Computed values

Compound & Symmetry & Case & Theory & Remark & Result \\
\hline
Tl24MgZn7Cl40 & I-4m2 & - & HSEsol & - & enthalpy of formation -1.2 eV atom⁻¹ \\
CdHgTeSe & R3m & start: HSE06 & GW (G₀W₀@HSE06) & - & calculated bandgap 0.7 eV \\
Bi₂Ge₂Se₅ & P3̄m1 & - & r2SCAN+rVV10 & - & atomic volume 26 Å^3/atom \\
Mg₃Se₂S & Cc & - & r2SCAN+rVV10 & - & magnetization M 0.0 Bohr magnetons per atom \\
lead titanium oxide PbTiO₄ & I4₁md & - & evGW0 & - & calculated bandgap 2.6 eV \\
eulytite (Bi₄Si₃O₁₂) & - & - & r2SCAN+rVV10 & - & enthalpy of formation -2.2 eV atom⁻¹ \\
Al₂₃In₈BP₃₂ & P4̄2m & - & r2SCANh & - & calculated E_g (with SOC) 2.40 eV; crystallographic density D_x 3.10 g/cm3; energy relative to competing phases 38 meV atom⁻¹ \\
praseodymium manganese oxide PrMnO₄ & P2₁/c & - & DFT-HSE06 & 4f levels left out & calculated bandgap 3.0 eV \\
terbium iron carbide Tb₂FeC₄ & Ibam & - & DFT-r2SCAN & - & crystallographic density D_x 7.70 g/cm3; energy relative to competing phases 2 meV atom⁻¹; N(E_F) 0.04 per eV per atom \\
Mg2BiN & P63/mmc & (0001) surface & DFT-r2SCAN & - & surface energy per unit area 0.8 J/m² \\
D019 WIr3 & P63/mmc & - & DFT-r2SCAN & - & rigidity modulus 211 GPa; Young's modulus of elasticity 534 GPa \\
VCo & Pm-3m & - & r2SCAN with the RPA's correction & - & RPA-corrected average energy of a set of vacancies 2.24 eV \\